Simulation summary

RPBE//r²SCAN+rVV10 predicts that the etch step (*Si)SiH2(OH) + HF(g) + H2O(g) → *SiH + H2O(g) + SiH2F(OH)(g) (HF breaking the last Si-Si back bond, with H2O as the proton's relay) on Si(111) with a full layer of H, one on each top Si atom (in-plane supercell area: 1.15 nm2) (remark: not checked against measurements) has a co-adsorption energy of both molecules before reaction (negative if bound) of -0.45 eV, a reaction energy (from the separated reactants to the separated products) of -1.38 eV, a reaction energy (from the separated reactants to the adsorbed products, before desorption) of -1.25 eV and a desorption energy of both gaseous products of -0.13 eV.
RPBE//r²SCAN+rVV10 gives the etch step (*O)Si(OH)3 + H2O(g) + H2O(g) → *OH + H2O(g) + Si(OH)4(g) (H2O breaking the last Si-O back bond, with a second H2O as the proton's relay; once the site has reacted with 2 H2O) on α-cristobalite SiO2(101) with 4.9 single silanols per nm² (1.63 nm² cell) (remark: not checked against measurements) a co-adsorption energy of both molecules before reaction (negative if bound) of -0.74 eV, a reaction energy (from the separated reactants to the separated products) of -0.09 eV, a reaction energy (from the separated reactants to the separated products, at the best site found) of -0.14 eV, a reaction energy (from the separated reactants to the adsorbed products, before desorption) of -0.78 eV and a desorption energy of both gaseous products of 0.69 eV.
rev-vdW-DF2//r²SCAN+rVV10 gives the etch step *Ga + *OH + HF(g) + H2O(g) → *Ga-F + H2O(g) + H2O(g) (HF turning OH into H2O, with H2O as the proton's relay) on GaN(0001), with OH on three in four of the top Ga atoms and H2O on the rest (1.05 nm² cell) (remark: not checked against measurements; other bonds change too; the polar slab has an unscreened field; the surface is metastable, as it has a lower form) a co-adsorption energy of both molecules before reaction (negative if bound) of -1.31 eV.
RPBE//r²SCAN+rVV10 gives the etch step (*N)2SiF2 + HF(g) + HF(g) → (*N)SiF3 + *NH + HF(g) (HF breaking the Si-N back bond, with a second HF as the proton's relay; once the site has reacted with 1 HF) on a-Si3N4 with coverages of 4.3 nm⁻² for F and 4.3 nm⁻² for NH (site: Si, initial bonds: F 1.58 Å, F 1.58 Å, N 1.72 Å, N 1.74 Å, bond broken: 1.72 Å, cell area: 1.16 nm²) (remark: not checked against measurements; one patch of a glass that a learned potential made; one site of one small amorphous model; the surface is metastable, as it has a lower form) a co-adsorption energy of both molecules before reaction (negative if bound) of -0.37 eV and a reaction energy (from the separated reactants to the separated products, at the best site found) of -1.19 eV.
HSE06-D3(BJ)//r²SCAN+rVV10 gives the etch step (*Ge)3GeF + HF(g) + H2O(g) → (*Ge)2GeF2 + *GeH + H2O(g) (HF breaking the Ge-Ge back bond, with H2O as the proton's relay) on (111)-oriented germanium in which every top surface atom carries one H atom (lateral cell size: 1.25 nm²) (remark: not checked against measurements) a co-adsorption energy of both molecules before reaction (negative if bound) of -0.91 eV, a reaction energy (from the separated reactants to the separated products) of 0.45 eV, a reaction energy (from the separated reactants to the adsorbed products, before desorption) of 0.17 eV and a desorption energy of the gaseous product of 0.29 eV.
ωB97M-V//r²SCAN+rVV10 gives the etch step (*Ge)2(*GeH)SiF + HF(g) + H2O(g) → (*Ge)2SiF2 + *GeH2 + H2O(g) (HF breaking the Si-Ge dimer bond, with H2O as the proton's relay) on Si0.5Ge0.5(100)-(2×1), with one H on each dimer atom (initial bond lengths at one Si site: Si–F 1.61 Å, Si–Ge 2.38, 2.39, 2.45 Å, cell area 1.22 nm²) (remark: not checked against measurements; one random arrangement of the alloy) a co-adsorption energy of both molecules before reaction (negative if bound) of -0.84 eV, a reaction energy (from the separated reactants to the separated products) of -1.52 eV, a reaction energy (from the separated reactants to the adsorbed products, before desorption) of -1.73 eV and a desorption energy of the gaseous product of 0.22 eV.
RPBE//r²SCAN+rVV10 predicts that the etch step (*NH)2(*O)SiF + HF(g) + H2O(g) → (*NH)(*O)SiF2 + *NH2 + H2O(g) (HF breaking the Si-N back bond, with H2O as the proton's relay) on a-Si2N2O with coverages of 1.7 nm⁻² for NH2, 3.4 nm⁻² for OH and 3.4 nm⁻² for NH (before its 1.71 Å bond breaks, the reacting Si has bonded neighbors F at 1.59 Å, O at 1.64 Å and N at 1.69 and 1.71 Å, simulation cell area 1.18 nm²) (remark: not checked against measurements; one patch of a glass that a learned potential made; one site of one small amorphous model; the surface is metastable, as it has a lower form) has a co-adsorption energy of both molecules before reaction (negative if bound) of -0.45 eV.
ωB97M-V//r²SCAN+rVV10 predicts that the reaction N-AlEt2* + NH3 + NH3 → N-AlEt(NH2)* + C2H6 + NH3 (co-reactant's ligand exchange; following N-H* + AlEt3 → N-AlEt2* + C2H6; the grafted Al is bonded to one N and one NH2 of the surface) on NH2/H-terminated AlN(10-10), with one NH2 per surface Al and one H per surface N (0.93 nm² simulation cell) (remark: not checked against measurements) has a co-adsorption energy of both molecules before reaction (negative if bound) of -0.82 eV, a reaction energy (from the separated reactants to the separated products) of -0.63 eV, a reaction energy (from the separated reactants to the separated products, at the best site found) of -1.23 eV, a reaction energy (from the separated reactants to the adsorbed products, before desorption) of -1.47 eV and a desorption energy of both gaseous products of 0.84 eV.
RPBE//r²SCAN+rVV10 gives the etch step *ZrF4 + *O + HF(g) + HF(g) → *ZrF4-F + *O-H + HF(g) (HF splitting its H-F bond over ZrF4 and O, with a second HF as the proton's relay) on fluorinated monoclinic ZrO2(-111), with 18.0 F per nm² (at a site with one Zr that starts bonded to O at 1.97, O at 1.99, O at 2.24, F at 2.02, F at 2.07, F at 2.16 and F at 2.36 Å, 1.33 nm² cell) (remark: not checked against measurements; the surface is metastable, as it has a lower form) a co-adsorption energy of both molecules before reaction (negative if bound) of -0.21 eV, a reaction energy (from the separated reactants to the separated products) of 1.28 eV, a reaction energy (from the separated reactants to the adsorbed products, before desorption) of 1.17 eV and a desorption energy of the gaseous product of 0.12 eV.